DFT results

We ran RPBE on intermetallic LaFeNi<sub>4</sub> (P-6m2) and found that its magnetic moment per atom is 0.6 μB per atom.

We ran PBEsol on In2GaTe3 (Immm) (remark: doubtful: it includes the strain energy of another functional's geometry) and found that its E<sub>f</sub> is -0.3 eV atom⁻¹.

We ran PBE on cesium palladium platinum sulfide (Cs<sub>2</sub>Pd<sub>2</sub>PtS<sub>4</sub>) (Fmmm) and found that its calculated energy gap is 1.2 eV.

We ran PBEsol on PZT 50/50 (Amm2) (uniaxially strained by -1% along [100]) and found that its a-axis lattice constant is 3.976 Å, its unit-cell edge length b is 8.007 Å, its unit cell dimension c is 8.458 Å, its density ρ is 8.012 g/cm³, its ⟨d<sub>NN</sub>⟩ is 2.033 Å and its minimum first-shell coordination distance d<sub>min</sub> of Pb is 2.446 Å.

When indium gold antimonide (In<sub>2</sub>AuSb<sub>3</sub>) (P-3m1) is calculated with vdW-DF-C09, the mean density of states in a window of roughly ±0.2 eV centred on E<sub>F</sub> is 0.533 states/eV per atom.

When wurtzite AlSb (P63mc) is calculated with PBEsol, the calculated energy gap is 1.0 eV. In the lab, AlSb (F-43m) shows a band gap of 1.58 eV (indirect).

When rutile tin dioxide (P4<sub>2</sub>/mnm) is calculated with PBE, the B<sub>0</sub> is 171 GPa. Experiment gives it a bulk modulus of 212.3 GPa (cassiterite (rutile structure), 298 K, adiabatic).

When TaWSe4 (P-6m2) is calculated with vdW-DF-cx, the atomic volume is 21 A^3/atom.

We ran PET-OMAD-S (machine-learned potential) on platinum palladium silicide (Pt<sub>3</sub>PdSi<sub>4</sub>) (Pm) and found that its polycrystalline shear modulus in the Voigt-Reuss-Hill approximation is 64.63 GPa, its Hill-averaged Young's modulus is 173.0 GPa, its isotropic Poisson ratio (VRH) is 0.339, its longitudinal sound velocity v<sub>l</sub> (polycrystalline) is 4.844 km/s, its polycrystalline transverse sound velocity is 2.393 km/s and its Θ<sub>D</sub> (elastic) is 325.9 K.

When titanium germanide (TiGe) (F-43m) is calculated with SevenNet-0 (machine-learned potential), the atomic volume is 25 A^3/atom.

We ran MACE-MPA-0 (machine-learned potential) on magnesium cadmium zinc telluride (MgCdZn<sub>2</sub>Te<sub>4</sub>) (P3m1) (remark: without LO-TO splitting) and found that its ω<sub>max</sub>(Γ) is 248 cm⁻¹.

When strontium manganese oxide (Sr<sub>2</sub>Mn<sub>2</sub>O<sub>5</sub>) (Pbam) (ferromagnetically ordered) is calculated with r2SCAN (remark: doubtful: it includes the strain energy of another functional's geometry), the E<sub>f</sub> is -2.7 eV atom⁻¹.